GaBSb2 (R3m, No. 160), Se_Sb defect (next to 3 B and 1 Ga), substituted fraction x = 1/14 by DFT (r2SCAN) -> electronic density of states near the Fermi level (within about 0.4 eV) 0.137 states/eV per atom
WC-type zirconium monotelluride, Ti_Zr defect, 12.5% Ti doping by DFT (PBE) -> electronic density of states near the Fermi level (within about 0.4 eV) 0.337 states/eV per atom
LuAl3 (P6_3/mmc, No. 194) by LAK -> electronic density of states near the Fermi level (within about 0.4 eV) 0.327 states/eV per atom
CSi3 (P3m1, No. 156), As_Si defect (next to 1 C), substituted fraction x = 1/27 by TPSS -> electronic density of states near the Fermi level (within about 0.4 eV) 0.207 states/eV per atom
SnC (tin monocarbide) (R3m, No. 160), neutral Va_Sn defect (site 2 of 4), calculated in a cell of 32 atoms by DFT (r2SCAN) -> electronic density of states near the Fermi level (within about 0.4 eV) 0.104 states/eV per atom
AgPt (P4/mmm) by DFT (PBEsol) -> electronic density of states near the Fermi level (within about 0.4 eV) 0.711 states/eV per atom, direction-averaged ω_p 6.901 eV, ω_p (basal plane) 7.625 eV, c-axis unscreened plasma energy 5.159 eV, direction-averaged resistivity scaling figure of merit (ρ_0λ) 8.256 10⁻¹⁶ Ω m², basal-plane ρλ 6.733 10⁻¹⁶ Ω m²
Ge2SbAuTe5 (P3m1), Bi substituting for Ge (site 1 of 2), 1 in 8 by rVV10 -> electronic density of states near the Fermi level (within about 0.4 eV) 0.501 states/eV per atom
fluorite-type cobalt disilicide, neutral Co_i defect, calculated in a cell of 24 atoms by DFT (PBEsol) -> electronic density of states near the Fermi level (within about 0.4 eV) 0.348 states/eV per atom